{"compound": "Ga dangling bond (backed by three As) with Ge in place of the Ga near the interface of Al2O3 on In0.5Ga0.5As(110)", "system": "0.8-Å depth in In₀.₅Ga₀.₅As relative to interface 2, where the lower (110) face of In₀.₅Ga₀.₅As meets Al₂O₃", "method": "HISS", "remark": "one site in one model; shallow levels aren't counted", "lowest-energy charge state with the Fermi level at the In₀.₅Ga₀.₅As valence band edge [e]": 2, "charge state with the lowest formation energy for EF at the CBM of In₀.₅Ga₀.₅As [e]": 0.00}
{"compound": "V_P-F complex near the interface of coherently strained In₀.₅Ga₀.₅As on InP(001)", "system": "within InP, 2.3 Å from interface no. 1", "method": "hybrid DFT (HSE06)", "remark": "one site in one model; shallow levels aren't counted; includes a wider rearrangement of the stack", "lowest-energy charge state with the Fermi level at the In₀.₅Ga₀.₅As valence band edge [e]": 2, "charge state with the lowest formation energy for EF at the CBM of In₀.₅Ga₀.₅As [e]": 0.00}